Simulation summary

| Formula | Case | Method | Largest Cl–Nb–F bond angle [deg] | F-Nb-F bond angle (min.) [deg] | Largest angle subtended at Nb by two F atoms [deg] |
|---|---|---|---|---|---|
| gaseous NbF3Cl2⁺ | doublet, cation of: dichlorotrifluoroniobium | ωB97X-D3(BJ) | 151 | 101 | 113 |